| compound | system | theory | remark | result |
|---|---|---|---|---|
| slab model of the orthorhombic Pca21 Hf₀.₅Zr₀.₅O₂ (010) surface (free-standing, 2 cation layers) | polar along c, Hf and Zr ordered in alternate layers, after adsorption of 2 H₂O on each face of the 27 Å² cell | r²SCAN+rVV10 | this method missed its lab check | surface energy (mean of both faces, relative to the crystal and free H2O at 0 K) -0.13 J/m² |
| free-standing (211) slab of antipolar orthorhombic (Pbca) HfO₂ with 5 cation layers | hkl for a 10.0 × 5.2 × 5.0 Å cell, ε_biax = +3%, bare | one-shot HSE06 on r²SCAN+rVV10 orbitals and geometries | not checked against measurements; it may have no barrier to the lower form; only metastable | surface energy (mean of both faces, relative to the equally strained crystal) 1.33 J/m²; energy relative to the bulk monoclinic (P21/c) phase without strain 519.7 meV per cation |